Computed values

Compound & Symmetry & Method & Remark & Energy of mixing ΔE_mix (reference states: YMn6Sn4Ge2 and YMn6Si4Ge2, both in space group P6/mmm) [meV/atom] \\
\hline
YMn6Sn2Si2Ge2 & P6/mmm & DFT (PBEsol) & doubtful: it includes the strain energy of another functional's geometry & 63.31 \\